Simulation summary

Ag1 In1 Sn1 (No. 12), -1% uniaxial strain parallel to [001] by DFT-LDA => D(E) averaged from about 0.2 eV below to about 0.2 eV above EF 0.455 states/eV per atom
Cs1 Hg1 K1 Pb1 (No. 40) by HSE06 hybrid DFT => ΔHf -0.25 eV/atom
Sr4PbTe5 (I4/mmm) by SevenNet-l3i5 (machine-learned potential) => incompressibility 32 GPa
Al1 F10 Ga1 Na4 (No. 12), sheared by +1.8% between the [100] and [010] axes by DFT (PBEsol) => median optical transition energy 14.46 eV, strain-induced change in total energy 0.196 meV per atom, shear component of the stress tensor 0.285 GPa
Co1 Cu1 Sn1 (No. 107), at p = 8 GPa by HSE06 hybrid DFT => D(E) averaged from about 0.2 eV below to about 0.2 eV above EF 0.269 states/eV per atom, degree of spin polarisation around EF -27.37 %, largest local magnetic moment (spin contribution) 1.945 μB
Au3 Cu2 Sb1 (No. 65) by DFT-LDA => ΔHf 0.10 eV/atom
half-Heusler TiPtGe (No. 216) by DFT-LDA => hole effective mass (harmonic mean over directions) 0.648 m_0
Ga1 Lu1 Sn2 (No. 129) by DFT (PBEsol) => D(E) averaged from about 0.2 eV below to about 0.2 eV above EF 0.414 states/eV per atom
Al1 Cu1 Ti4 (No. 123), ε_biax = -1.5% in the (110) plane by vdW-DF3-opt1 => D(E) averaged from about 0.2 eV below to about 0.2 eV above EF 0.893 states/eV per atom
Ag1 Au2 In2 Sn1 (No. 160) by DFT-LDA => D(E) averaged from about 0.2 eV below to about 0.2 eV above EF 0.363 states/eV per atom
MgZnSn2As4 (Aem2) by DFT (PBEsol) => energy relative to the ordered I4̄ structure 21.13 meV per atom
S6 Sn2 W1 (No. 12) by rev-vdW-DF2 => D(E) averaged from about 0.2 eV below to about 0.2 eV above EF 0.527 states/eV per atom
Mo1 O12 W3 (No. 25), +1% (010) biaxial strain, out-of-plane dimension fixed by r2SCAN meta-GGA => calculated VBM–CBM gap 0.65 eV
Au1 In3 P2 Te2 (No. 115) by SevenNet-l3i5 (machine-learned potential) => modulus of rigidity (Hill average) 14.88 GPa, Young's modulus E in the Hill approximation 40.30 GPa, elastic stiffness c11 70.53 GPa, elastic stiffness c12 26.02 GPa, elastic stiffness c13 37.86 GPa, elastic stiffness c33 71.22 GPa
Cu3 Pt4 (No. 146), under uniaxial strain of -1.5% in the [11̄00] direction, other dimensions fixed by r2SCAN meta-GGA => D(E) averaged from about 0.2 eV below to about 0.2 eV above EF 0.746 states/eV per atom, strain-induced change in total energy 3.524 meV per atom, uniaxial stress (+ tensile, − compressive) -5.284 GPa
Al4 Cu3 La2 Mg1 (No. 115) by r2SCAN meta-GGA => ΔHf -0.36 eV/atom
Be2HgZn2Se5 (R3m), +1.5% uniaxial strain along [11-20] by DFT (PBEsol) => hole effective mass (harmonic mean over directions) 0.350 m_0, strain-induced change in total energy 1.031 meV per atom, uniaxial stress (+ tensile, − compressive) 1.065 GPa
Zr4N4AtI3 (Pmm2) by PET-MAD-S 1.6+D3(BJ) (machine-learned potential) => energy relative to the ordered Fmm2 structure -0.206 meV per atom
As7 B3 Ga4 (No. 146) by r2SCAN meta-GGA => V/N 18.5 Å³ per atom
Pb1 S3 Se2 Zn4 (No. 44) by HSE06 hybrid DFT => V/N 23.8 Å³ per atom
Fe2MnPdNi4 (P4/mmm) by r2SCAN meta-GGA => D(E) averaged from about 0.2 eV below to about 0.2 eV above EF 0.606 states/eV per atom, degree of spin polarisation around EF -53.52 %, largest local magnetic moment (spin contribution) 3.598 μB, atomic orbital magnetic moment (most magnetic element) 0.057 μB
MgZn3C4N8 (R-3m) by BEEF-vdW => incompressibility 100 GPa
Cr1 N5 Zr4 (No. 166), +2.4% uniaxial strain parallel to [0001] by r2SCAN meta-GGA => D(E) averaged from about 0.2 eV below to about 0.2 eV above EF 0.280 states/eV per atom, degree of spin polarisation around EF -20.00 %, largest local magnetic moment (spin contribution) 2.463 μB
Ru1 Ta1 W2 (No. 225) by DFT (PBEsol) => ΔHf 0.11 eV/atom
scandium disilicide (No. 12) by SCAN+rVV10 (remark: doubtful: it includes the strain energy of another functional's geometry) => ΔHf -0.24 eV/atom
O4 S1 Te1 (No. 15), at p = 2 GPa by r2SCAN+D3(BJ) => hole effective mass (harmonic mean over directions) 2.693 m_0
LuMn6Se8 (Fm-3m), +2% uniaxial strain along [111] by DFT (PBEsol) (remark: not the ground state) => magnetization M 1.70 μB/atom
M'-type lutetium tantalate, ε_biax = -1% in the (100) plane by BEEF-vdW => hole effective mass (harmonic mean over directions) 1.949 m_0
Ir1 Ru3 (No. 12) by r2SCAN meta-GGA => V/N 13.8 Å³ per atom
Pb5 Se5 Te1 Zn1 (No. 143) by ωB97X => calculated VBM–CBM gap 4.64 eV
Ag5 Al4 (No. 2), -1.5% uniaxial strain parallel to [001] by r2SCAN meta-GGA => D(E) averaged from about 0.2 eV below to about 0.2 eV above EF 0.193 states/eV per atom, strain-induced change in total energy 1.724 meV per atom, uniaxial stress (+ tensile, − compressive) -2.372 GPa
Au2 Cd3 Sc2 (No. 12) by DFT (PBEsol) (remark: doubtful: it relaxed to a cell whose proportions differ from the given one's by over 8%) => D(E) averaged from about 0.2 eV below to about 0.2 eV above EF 0.445 states/eV per atom